DFT results

DFT-HSE06 predicts that the Ag(Cu) defect (7-fold site) in SrCuBi [R3m] (1 out of 8) has a substitution energy E_sub of 0.01 eV.

DFT-PBEsol gives the Al(Cu) defect in H2CuSe2O6 [P21/c] (1 out of 4) (remark: not the ground state) a substitution energy E_sub of -5.47 eV.

DFT-HSE06 predicts that the Sb(Mo) defect in TaMoN [P4/nmm] (1 out of 8) (remark: doubtful: it includes the strain energy of another functional's geometry) has a substitution energy E_sub of 2.98 eV.

WC predicts that the Pt(Rh) defect (11-fold site) in SrRh6Sb3As [P-6m2] (1 out of 18) (remark: doubtful: it includes the strain energy of another functional's geometry) has a substitution energy E_sub of 0.37 eV.

HSE06+D3(BJ) predicts that the P(Te) defect (site 2 of 3) in 1T'-tantalum ditelluride [C2/m] (1 out of 18) (remark: doubtful: the cells may differ in a second way, such as a distortion that only some of them made, so their differences needn't come from the stated change) has a substitution energy E_sub of 0.79 eV.

r2SCAN+D3(BJ)+SOC gives the Pd(Ag) defect (6-fold site) in Ca3Ag8 [Im-3m] (1 out of 32) a substitution energy E_sub of -0.56 eV.

DFT-HSE06 gives the F(O) defect in La5Si3O [P63/mcm] (1 out of 4) a substitution energy E_sub of 0.11 eV.

DFT-PBEsol gives Al substituting for Ga in Pt4Zn3Ga [C2/m] (1 in 4) a substitution energy E_sub of -0.88 eV.

DFT-r2SCAN predicts that Ag substituting for Mg in MgGeP2 [I-42d] (1 in 10) has a substitution energy E_sub of 2.22 eV.

SevenNet-0+D3(BJ) (machine-learned potential) gives the P(S) defect (3-fold site) in Sb2STe2 [Cm] (1 out of 6) a substitution energy E_sub of 0.98 eV.

PET-OMat-S (machine-learned potential) predicts that the Cr(Mo) defect in NbMoGe4 [C2/m] (1 out of 6) has a substitution energy E_sub of 0.78 eV.

r2SCAN+rVV10 gives Ag substituting for Mg in MgTa2O6 [P42/mnm] (1 in 4) (remark: doubtful: it includes the strain energy of another functional's geometry) a substitution energy E_sub of 7.04 eV.

revTPSS gives Lu substituting for Hf (15-fold site) in Hf2TiPd4As4 [P1] (1 in 6) (remark: doubtful: it includes the strain energy of another functional's geometry) a substitution energy E_sub of -0.64 eV.

DFT-r2SCAN gives the Ag(Zn) defect in Pt2PdZn4 [I4/mmm] (1 out of 16) a substitution energy E_sub of 0.85 eV.

optB88-vdW gives the Sr(Hf) defect in Hf3Zn3N [Fd-3m] (1 out of 12) (remark: doubtful: it includes the strain energy of another functional's geometry) a substitution energy E_sub of 2.16 eV.

r2SCAN+rVV10 gives the Cl(Se) defect in Al4C2SSe [I-4] (1 out of 8) a substitution energy E_sub of 0.82 eV.